Simulation summary

compound, symmetry, case, functional, calculated minimum direct energy gap [eV], measured
HfSiO4, #115, under 5 GPa pressure, DFT (PBEsol), 2.381, -
Sr2SnTiO6, #225, -, B3LYP, 5.011, -
In2GaAlO6, #146, +0.8% (0001) biaxial strain, PBE0@PBE, 4.268, -
cassiterite (SnO2), -, +1% (001) biaxial strain, GW (G0W0@PBE), 2.352, "unstrained SnO2 (tetragonal, P42/mnm): band gap = 3.6 eV"